Simulation summary

Q: What does HSEsol give for a palladium-for-platinum substitution (Pd$_{\mathrm{Pt}}$) in Hf-V-Pt compound Hf$_{2}$V$_{3}$Pt [No. 166] (1 in 4)?
A: The DOS near E$_{F}$ (about ±0.4 eV) is 0.584 states/eV per atom.

Task: estimate the DSH result for a neutral oxygen-site vacancy (V$_{\mathrm{O}}$) (next to 4 Mg and 2 Zn) in magnesium zinc oxide (Mg$_{3}$ZnO$_{4}$) [No. 15] (32-atom cell).
Answer: calculated largest energy gap near the Fermi level 4.601 eV and calculated HOMO-LUMO energy gap ΔE$_{HL}$ 4.601 eV

Q: What does r2SCAN give for V substituting for Cu (site 1 of 2) in Cu3PSe4 [Pmn21] (1 in 12)?
A: The cell parameter a is 7.720 Å, the b is 6.639 Å, the c-axis lattice parameter is 6.524 Å, the average distance from the dopant site to its 4 nearest neighbors is 2.320 Å and the ΔV$_{atom}$/V$_{atom}$ is 2.442 %.

Task: estimate the optB88-vdW result for Al substituting for Mg in MgYCu [Pbcm] (1 in 8).
Answer: DOS near E$_{F}$ (about ±0.4 eV) 0.696 states/eV per atom

Q: What does DD-RSH-CAM give for the Os-Ga compound OsGa$_{2}$ [No. 70]?
A: The calculated largest energy gap near the Fermi level is 0.908 eV and the calculated HOMO-LUMO energy gap ΔE$_{HL}$ is 0.908 eV.

Task: estimate the PET-OMat-S (machine-learned potential) result for Ag2GaS3 [Cc] (remark: without LO-TO splitting).
Answer: top zone-centre optical mode 322 cm-1

Q: What does PBEsol give for vanadium hafnium tantalum carbide (VHf$_{2}$TaC$_{4}$) [No. 166]?
A: The DOS near E$_{F}$ (about ±0.4 eV) is 0.331 states/eV per atom.

Q: What does rev-vdW-DF2 give for a neutral copper-site vacancy (V$_{\mathrm{Cu}}$) (next to 12 Au) in Au-Cu compound Au$_{8}$Cu$_{3}$ [No. 12] (33-atom cell)?
A: The DOS near E$_{F}$ (about ±0.4 eV) is 0.306 states/eV per atom.